β-Si3N4(0001) with 6.0 NH2 and 6.0 NH per nm², Si atom (bonded to 2 H, and to N of the surface) of intact adsorbed SiH2, coverage 0.67 per nm²; PBEsol ΔSCF on r2SCAN+rVV10 geometries (remark: its lab check passed, but had no case like this); silicon 2p3/2 ionisation energy referred to the adsorbate-free surface's vacuum level after calibration against a single measured line 103.30 eV; Si 2p3/2 chemical shift referenced to the substrate's own Si 2p3/2 line -1.25 eV
hydroxylated monoclinic HfO2(001) surface (7.6 bridging OH/nm²), Si atom (in C3H9Si; bonded to 3 C, and to O of the surface) of reacted SiMe3Cl (split into C3H9Si (on O) and Cl (on Hf)), coverage 0.95 × 10¹⁴ cm⁻²; HSE06 ΔSCF on r2SCAN+rVV10 geometries (remark: its lab check passed, but had no case like this; other products may be lower); silicon 2p3/2 ionisation energy referred to the adsorbate-free surface's vacuum level after calibration against a single measured line 105.94 eV